First-principles data

r²SCAN + T-matrix and Boltzmann transport gives Li on Mg's site in MgO (Fm-3m) (charge -1, no free-carrier scattering) (remark: this method missed its lab check on dopants that give free carriers; the defect's scattering is probably a little low) a defect concentration at which κ_latt(300 K) is 10% below its defect-free value of 1.2e+20 cm^-3. HSE06 on r²SCAN+rVV10 geometries gives Al in place of Hf paired with a vacancy of O at the 180° domain wall on (010) in polar orthorhombic (Pca21) HfO2 (with the tetragonal pattern kept and the polar layers in register, charge +1, defect at (0, 0, 0) and (0.25, -0.25, -0.25) of the non-polar parent's cell, 3-fold O site, one defect per 53 Å² of wall) (remark: not checked against measurements; uncorrected for its images' field, which can attract the wall) a binding energy of the defect to the domain wall, positive for attraction of 0.234 eV and an abs(E_domain 1 − E_domain 2) of the defect of 0.182 eV. r²SCAN+rVV10 predicts that a short-circuited capacitor of tetragonal P4mm KNbO3(001) with Co-terminated CoAl(001) electrodes (ferroelectric thickness 17 cation layers, NbO2 terminal planes, CsCl-structure CoAl contacts strained to match the film, ideally abrupt interfaces, one domain, first layer next to the electrode that P points away from) (remark: not checked against measurements) has an out-of-plane polar offset Δz(cation–anion) at cation plane 13 of 0.10 angstrom, an out-of-plane polar offset Δz(cation–anion) at cation plane 14 of 0.05 angstrom, an out-of-plane polar offset Δz(cation–anion) at cation plane 15 of 0.09 angstrom, an out-of-plane polar offset Δz(cation–anion) at cation plane 16 of 0.04 angstrom and an out-of-plane polar offset Δz(cation–anion) at cation plane 17 of 0.11 angstrom. HSE06 gives the Al–vacancy pair (AlSi–VSi) in diamond cubic elemental silicon (N↑ − N↓ equivalent to 0 μB at q = +1 and 1 μB at q = 0) (remark: such barriers missed their lab check, and real ones can be far lower) a Marcus activation energy for electron capture by the defect in charge state +1 of 1.48 eV, a hole capture barrier E_b (classical, CCD, initial charge state q = 0) of 0.21 eV and a Marcus activation energy for hole capture by the defect in charge state 0 of 0.03 eV. r²SCAN+rVV10 gives the reaction Hhfac → hfac* + H* (by O-H scission, opening one of the surface's Si-N bonds; Hhfac = hexafluoroacetylacetone (enol)) on a-Si3N4 slab terminated by NH2 (4.3 nm⁻²) and NH (4.3 nm⁻²) (lateral cell area: 1.16 nm²) (remark: its edge-sharing tetrahedra may be unusually reactive; one patch of a glass that a learned potential made; the slab has a lower form) a length of the new H-N bond in the product of 1.01 angstrom and a length of the new O-Si bond in the product of 1.71 angstrom. transition-state theory on ωB97M-V//r²SCAN+rVV10 predicts that the etch step (*NH)2(*O)SiF + HF(g) → (*NH)(*O)SiF2···*NH2 (HF adding across the Si-N back bond; NH in place of two of the site's O neighbours) on α-cristobalite SiO2(101) with 4.9 ≡Si-OH per nm² (one OH per surface Si bearing it) (lateral cell area of 1.63 nm²) (remark: r2SCAN+rVV10 missed its lab check on barriers; a lower path may exist) has a log10 of the rate in s⁻¹ at which a free site reacts over the barrier with the gas at 1 Torr, 25 °C of -5.6, a log10 of the rate in s⁻¹ at which a free site reacts over the barrier with the gas at 1 Torr, 250 °C of -2.3, a log10 of the rate in s⁻¹ at which a free site reacts over the barrier with the gas at 1 Torr, 600 °C of -0.4, a base-10 logarithm of the forward rate constant in s⁻¹ at 25 °C, with the adsorbed state as the initial state of -2.0, a base-10 logarithm of the forward rate constant in s⁻¹ at 250 °C, with the adsorbed state as the initial state of 4.4 and a base-10 logarithm of the forward rate constant in s⁻¹ at 600 °C, with the adsorbed state as the initial state of 7.8. HSE06 ΔSCF on r²SCAN geometries predicts that a vacancy of Zn in wurtzite ZnO (P63mc) (charge -2, atom: O with 3 Zn at 1.88 to 1.89 Å, 2.2 Å from the defect) (remark: such values missed their lab check) has a binding-energy shift of the O 1s photoemission peak from its position in the defect-free material of -1.91 eV. ωB97M-V//ωB97X-D3(BJ) gives the fragmentation pathway [SiHFI]⁺ → SiHI + [F]⁺ (gas phase) (remark: not checked against measurements) a reaction energy for dissociation at 0 K of 14.70 eV.